Computed values

Task: estimate the transition-state theory on rev-vdW-DF2//r²SCAN+rVV10 result for MoO2Cl2 adsorbed on a full inhibitor layer of HCOOH (bound by HCOOH + OH* → CHO2* + H2O; 4.1 per nm²), less one molecule per cell, on a-SiO$_2$ with a surface OH coverage of 4.1 per nm² (1.45 nm² periodic slab, gas held at 10 Pa) (remark: not checked against measurements; one patch of a glass that a learned potential made; the slab has a lower form; with estimated vibrations).
Answer: log10 of the equilibrium fractional coverage by the intact molecule, ignoring reactions (400 °C) -7.5

Q: What does transition-state theory on r²SCAN+rVV10 give for RuO4 adsorbed on a full inhibitor layer of trichloro(propyl)silane (bound by Si(nPr)Cl3 + H* → SiC3H7Cl2* + HCl; 2.6 per nm²), less one molecule per cell, on amorphous Si3N4 with 4.3 NH2 and 4.3 NH per nm² (1.16 nm² cell, gas at 10 Pa) (remark: not checked against measurements; one patch of a glass that a learned potential made; the slab has a lower form; with estimated vibrations)?
A: The log10 of the equilibrium fractional coverage by the intact molecule, ignoring reactions (250 °C) is -6.3.

Q: What does transition-state theory on optB88-vdW//r²SCAN+rVV10 give for (dimethylamino)trimethylsilane adsorbed on W (110), bare (1.13 nm² periodic slab, gas held at 10 Pa) (remark: not checked against measurements)?
A: The log10 of the equilibrium fractional coverage by the intact molecule, ignoring reactions (250 °C) is -4.2.

Task: estimate the transition-state theory on HSE06-D3(BJ)//r²SCAN+rVV10 result for tricarbonyl(trimethylenemethane)ruthenium adsorbed on a full inhibitor layer of aniline (bound by aniline + OH* → C6H6N* + H2O; 4.5 per nm²), less one molecule per cell, on a-Al$_2$O$_3$ with a surface OH coverage of 7.2 per nm² (1.11 nm² periodic slab, gas held at 10 Pa) (remark: not checked against measurements; one patch of a glass that a learned potential made; the slab has a lower form; with estimated vibrations).
Answer: log10 of the equilibrium fractional coverage by the intact molecule, ignoring reactions (250 °C) -9.3

Q: What does transition-state theory on r²SCAN+rVV10 give for MoCl5 adsorbed on a full inhibitor layer of butylphosphonic acid (bound by BuPO3H2 + OH* → PC4H10O3* + H2O; 4.5 per nm²), less one molecule per cell, on m-ZrO$_2$($\bar{1}$11) hydroxylated with 4.5 bridging OH nm⁻² (1.33 nm² periodic slab, gas held at 10 Pa) (remark: not checked against measurements; the reference layer relaxed to a lower form; with estimated vibrations)?
A: The log10 of the equilibrium fractional coverage by the intact molecule, ignoring reactions (400 °C) is -8.4.

Q: What does transition-state theory on r²SCAN+rVV10 give for dichlorobis(cyclopentadienyl)hafnium adsorbed on Mo (110), bare (1.12 nm² periodic slab, gas held at 10 Pa)?
A: The log10 of the equilibrium fractional coverage by the intact molecule, ignoring reactions (250 °C) is 0.0.

Task: estimate the transition-state theory on r²SCAN+rVV10 result for tetrakis(dimethylamido)hafnium adsorbed on a full inhibitor layer of pivalic acid (bound by tBuCOOH → C5H9O2* + ½ H2; 3.8 per nm²) on Ru (0001), bare (1.57 nm² periodic slab, gas held at 10 Pa) (remark: not checked against measurements; with estimated vibrations).
Answer: log10 of the equilibrium fractional coverage by the intact molecule, ignoring reactions (250 °C) -9.5

Task: estimate the transition-state theory on r²SCAN+rVV10 result for (1-ethyl-1,4-cyclohexadiene)(ethylbenzene)ruthenium adsorbed on a full inhibitor layer of 3-hexyne (bound by hexyne → C6H9* + ½ H2; 2.8 per nm²) on pristine TiN(100) (1.78 nm² periodic slab, gas held at 10 Pa) (remark: not checked against measurements; with estimated vibrations).
Answer: log10 of the equilibrium fractional coverage by the intact molecule, ignoring reactions (250 °C) -7.8

Task: estimate the transition-state theory on rev-vdW-DF2//r²SCAN+rVV10 result for tetrakis(dimethylamido)hafnium adsorbed on a full inhibitor layer of methoxytrimethylsilane (bound by SiMe3(OMe) + H* → SiC3H9* + CH4O; 2.5 per nm²), less one molecule per cell, on a-HfO$_2$ with a surface OH coverage of 6.7 per nm² (1.19 nm² periodic slab, gas held at 10 Pa) (remark: not checked against measurements; one patch of a glass that a learned potential made; with estimated vibrations).
Answer: log10 of the equilibrium fractional coverage by the intact molecule, ignoring reactions (250 °C) -8.1

Task: estimate the transition-state theory on optB88-vdW//r²SCAN+rVV10 result for trichloro(cyclopentadienyl)hafnium adsorbed on Pt (111), bare (1.07 nm² periodic slab, gas held at 10 Pa) (remark: not checked against measurements; its electronic state is in doubt).
Answer: log10 of the equilibrium fractional coverage by the intact molecule, ignoring reactions (250 °C) -0.9

Task: estimate the transition-state theory on r²SCAN+rVV10 result for tetrakis(tert-butoxo)hafnium adsorbed on bare Cu(111) (1.48 nm² cell, gas at 10 Pa).
Answer: log10 of the equilibrium fractional coverage by the intact molecule, ignoring reactions (250 °C) -2.4

Q: What does transition-state theory on rev-vdW-DF2//r²SCAN+rVV10 give for HfCl4 adsorbed on a full inhibitor layer of butylphosphonic acid (bound by BuPO3H2 → PC4H10O3* + H*; 3.8 per nm²), less one molecule per cell, on bare C54-phase TiSi$_2$(001) (1.57 nm² periodic slab, gas held at 10 Pa) (remark: not checked against measurements; the slab has a lower form; with estimated vibrations)?
A: The log10 of the equilibrium fractional coverage by the intact molecule, ignoring reactions (250 °C) is 0.0.